Calculated properties

| Compound | Space group | Functional | Density of states within about 0.2 eV of the Fermi level [states/eV per atom] | Mean Fermi velocity [10⁵ m/s] |
|---|---|---|---|---|
| TaWN2 | P3m1 | DFT (LDA) | 0.739 | 2.819 |